bare Ru(0001) surface, reaction [C4H7O]* + Hf(NMe2)4 → NMe2* + [C4H7O]Hf(NMe2)3* (Hf(NMe2)4 = tetrakis(dimethylamido)hafnium) at a full inhibitor layer of butanal (bound by butanal → C4H7O* + ½ H2; 3.8 per nm²), less one molecule per cell,, cell footprint 1.57 nm², gas pressure set to 10 Pa by transition-state theory on rev-vdW-DF2//r2SCAN+rVV10 (remark: not checked against measurements; from a constrained structure, not a true saddle; with estimated vibrations) => Arrhenius activation energy of the reaction from the adsorbed state at 250 °C 0.60 eV, log10(k/s⁻¹) from the adsorbed state at 250 °C 7.3, base-10 logarithm of the reverse rate coefficient in s⁻¹ at 250 °C -0.2, log10 of the site-normalised forward rate (s⁻¹) at 250 °C, reverse step neglected -6.0
a-Si3N4 with an areal density of 4.3 per nm² for NH2 and 4.3 per nm² for NH, reaction [C2H3O2]* + Mo(PhEt)2 → [C2H3O2]Mo(PhEt)* + PhEt (Mo(PhEt)2 = bis(ethylbenzene)molybdenum) at a full inhibitor layer of acetic acid (bound by AcOH + NH2* → C2H3O2* + NH3; 4.3 per nm²), less one molecule per cell,, cell footprint 1.16 nm², gas pressure set to 10 Pa by transition-state theory on ωB97M-V//r2SCAN+rVV10 (remark: not checked against measurements; from a constrained structure, not a true saddle; its edge-sharing tetrahedra may be unusually reactive; one patch of a glass that a learned potential made; the constraint may raise the top; the slab has a lower form; with estimated vibrations) => Arrhenius activation energy of the reaction from the adsorbed state at 250 °C 2.26 eV, log10(k/s⁻¹) from the adsorbed state at 250 °C -10.2, log10 γ (γ = reaction probability per collision) at 250 °C -17.4
methylated amorphous SiO2 (a model of SiOCH), with 2.8 Si-CH3 and 1.4 OH per nm², reaction O-H* + PCl3 → O-PCl2* + HCl, 1.45 nm² cell, gas at 10 Pa by transition-state theory on rev-vdW-DF2//r2SCAN+rVV10 (remark: this method missed its lab check on sticking probabilities; one patch of a glass that a learned potential made; the slab may have a lower form) => Arrhenius activation energy of the reaction from the adsorbed state at 250 °C 1.30 eV, log10(k/s⁻¹) from the adsorbed state at 250 °C -0.9, base-10 logarithm of the reverse rate coefficient in s⁻¹ at 250 °C -2.2, log10 γ (γ = reaction probability per collision) at 250 °C -13.5
amorphous Al2O3 with 7.2 OH per nm², reaction [CH3S]* + MoCl5 → Cl* + [CH3S]MoCl4 at a full inhibitor layer of methanethiol (bound by MeSH + OH* → CH3S* + H2O; 4.5 per nm²), 1.11 nm² cell, gas at 10 Pa by transition-state theory on optB88-vdW//r2SCAN+rVV10 (remark: not checked against measurements; from a constrained structure, not a true saddle; one patch of a glass that a learned potential made; the products lie above the transition state; the slab has a lower form; with estimated vibrations) => Arrhenius activation energy of the reaction from the adsorbed state at 400 °C 0.32 eV, log10(k/s⁻¹) from the adsorbed state at 400 °C 10.8, log10 γ (γ = reaction probability per collision) at 400 °C 0.0
amorphous HfO2 with 6.7 OH per nm², reaction C4H9S* + H2O → BuSH + OH* at a full inhibitor layer of butanethiol (bound by BuSH + OH* → C4H9S* + H2O; 3.3 per nm²), 1.19 nm² cell, gas at 10 Pa by transition-state theory on rev-vdW-DF2//r2SCAN+rVV10 (remark: r2SCAN+rVV10 missed its lab check on layers' densities and losses; an upper limit; from a constrained structure, not a true saddle; one patch of a glass that a learned potential made; with estimated vibrations) => Arrhenius activation energy of the reaction from the adsorbed state at 250 °C 0.85 eV, log10(k/s⁻¹) from the adsorbed state at 250 °C 6.7, log10 γ (γ = reaction probability per collision) at 250 °C -5.3
bare W(110), reaction Mo(CO)6 → Mo(CO)5* + CO* at a full inhibitor layer of acetylacetone (enol) (bound by Hacac → C5H7O2* + ½ H2; 2.7 per nm²), 1.48 nm² cell, gas at 10 Pa by transition-state theory on r2SCAN+rVV10 (remark: not checked against measurements; from a constrained structure, not a true saddle; other bonds change too; the inhibitors move aside, over an unknown barrier; the top may be a constrained point on the way into the layer; with estimated vibrations) => Arrhenius activation energy of the reaction from the adsorbed state at 250 °C 1.66 eV, log10 of the pre-exponential factor for the reaction from the adsorbed state in s⁻¹ at 250 °C 10.4, log10(k/s⁻¹) from the adsorbed state at 250 °C -5.6, base-10 logarithm of the reverse rate coefficient in s⁻¹ at 250 °C 0.0, log10 of the site-normalised forward rate (s⁻¹) at 250 °C, reverse step neglected -14.8
hydroxylated monoclinic ZrO2 (-111) surface with a bridging OH density of 4.5 nm⁻², reaction MoCl5 → MoCl4* + Cl* at a full inhibitor layer of acetic acid (bound by AcOH + OH* → C2H3O2* + H2O; 4.5 per nm²), cell footprint 1.33 nm², gas pressure set to 10 Pa by transition-state theory on r2SCAN+rVV10 (remark: not checked against measurements; a higher saddle may lie on the way; an unconfirmed saddle; other bonds change too; with estimated vibrations) => Arrhenius activation energy of the reaction from the adsorbed state at 400 °C 0.92 eV, log10 of the pre-exponential factor for the reaction from the adsorbed state in s⁻¹ at 400 °C 10.6, log10(k/s⁻¹) from the adsorbed state at 400 °C 3.7, log10 of the site-normalised forward rate (s⁻¹) at 400 °C, reverse step neglected -4.6
bare Cu(111) surface, reaction MoCl5 → MoCl4* + Cl* at a full inhibitor layer of pyridine (bound by pyridine → C5H4N* + ½ H2; 4.7 per nm²), cell footprint 1.48 nm², gas pressure set to 10 Pa by transition-state theory on optB88-vdW//r2SCAN+rVV10 (remark: not checked against measurements; each molecule is taken to wait as the bound ion; from a constrained structure, not a true saddle; the adsorbed precursor is ionized, so this holds only at about one per cell; the inhibitors move aside, over an unknown barrier; the top may be a constrained point on the way into the layer; with estimated vibrations) => Arrhenius activation energy of the reaction from the adsorbed state at 400 °C 1.52 eV, log10(k/s⁻¹) from the adsorbed state at 400 °C 1.0, log10 of the site-normalised forward rate (s⁻¹) at 400 °C, reverse step neglected 1.0